DFT results

At the r2SCAN-D4/SMD//B3LYP-D4 level, the aqueous cleavage of the Si-Si bond of Si(OH)3-SiH2SiH3 (a cluster model of silicon) by HF (3 further explicit waters, etchant at 1 mol/L, associative path) (remark: this method missed its lab check) shows a Gibbs free energy change from the separated reactants to the product complex at 25 °C of -102.9 kJ/mol.
According to ωB97M-V/C-PCM//B3LYP-D4, Al–N bond cleavage in AlCl2(H2O)-NHAl(OH)2(H2O) (a cluster model of AlN) by HF2⁻ in aqueous solution (3 additional explicit water molecules, 1 M etchant, pathway in which the metal first binds the incoming group) (remark: this method missed its lab check; includes the metal's uptake of water; the metal may hold too few waters; forms with a further bridge, which can be much lower, were left out) has a Gibbs free energy change from the separated reactants to the product complex at 25 °C of -138.7 kJ/mol.
According to ωB97M-V/SMD//B3LYP-D4, the aqueous cleavage of the Si-O bond of SiF3-OPO(OH)2 (a cluster model of phosphosilicate glass) by HF together with H3O⁺ (3 extra explicit H2O, [preassociated etchant] = 1 M, associative mechanism) (remark: this method missed its lab check) has a Gibbs free energy change from the separated reactants to the product complex at 25 °C of -19.7 kJ/mol.
According to ωB97M-V/SMD//B3LYP-D4, the breaking of the Si-O bond in a cluster model of SiO2, Si(OSiH3)F2-OSiH3, on reaction with H3PO4 in the aqueous phase (6 additional explicit water molecules, 1 M etchant, associative mechanism) (remark: this method missed its lab check) has a Gibbs free energy change from the separated reactants to the product complex at 25 °C of 48.3 kJ/mol.